| compound | functional | energy from the start [eV] |
|---|---|---|
| Si: silicon with 1 C, 1 P and 1 H added, and 1 Si removed, in charge state +2, structure 597d4f | PBEsol | 0.02 |